When the F_O–C_O center in monoclinic HfO2 (#14) (charge +2, spin 1/2, on the O site with 3 Hf at a mean 2.08 Å and the O site with 3 Hf at a mean 2.08 Å, about C1 symmetry, nucleus: Hf with 5 O at 2.09 to 2.16 Å, 1 C at 2.20 Å and 1 F at 2.25 Å, 2.2 Å from the atom with the most spin) is calculated with DD-PBE0 on HSE06 geometries (remark: the isotropic part lacks core polarization), the A_iso(¹⁷⁷Hf) is 2.58 MHz and the ¹⁷⁷Hf anisotropic hyperfine parameter b (A∥ = a + 2b) is 4.23 MHz.